MACE-MPA-0 (machine-learned potential) predicts that tetragonal TiNi2SiGe (space group I4mm, No. 107) (1 + 1 superlattice) has a shear modulus (Hill average) of 73.78 GPa, a Young's modulus (Hill average) of 193.5 GPa, a highest zone-centre vibration of the computed cell of 425.1 cm⁻¹, a Poisson's ratio (Hill average) of 0.311, a longitudinal speed of sound in a polycrystal of 6.439 km/s and a transverse speed of sound in a polycrystal of 3.370 km/s.

rMS-RPBEl predicts that BaSrC4 (space group Cm) (1 + 1 superlattice) has a mean electron mass of 0.58 electron masses.

PBEsol gives beta-RbCuC2 an onset of strong absorption (10 per μm) of 2.044 eV, a refractive index at 193 nm of 1.655 and an extinction coefficient at 193 nm of 0.488.

r2SCAN gives trigonal TaNbCrMoC2 (space group P3m1, No. 156) (2 + 2 superlattice) a volume of 12.6 Å³ per atom.